Calculated properties

With DFT-PBEsol, we obtain for tetragonal ordered AlP0.75As0.25 [I-42m, #121] a K0 of 83 GPa.